DFT results

A pair of substitutional In and Pd atoms on the Cu sublattice of copper (space group Fm3̄m, No. 225) (periodic simulation cell of 108 sites) was studied in r²SCAN (remark: this method missed its lab check on indium's pairs in Cu and Ag), where its maximum binding energy among the configurations examined (attraction positive) equals 0.088 eV. The B-N pair (interstitial B and interstitial N) in Al (space group Fm-3m) (108-site supercell, 1.52 Å apart, sharing 3 host neighbours, B beside 6 Al, N beside 4 Al) was studied in PBEsol on rescaled r2SCAN geometries (remark: not checked against measurements; takes r2SCAN's k-mesh correction, which is too large for this functional), where its binding energy E_b (positive values indicate an attractive interaction) equals -0.330 eV.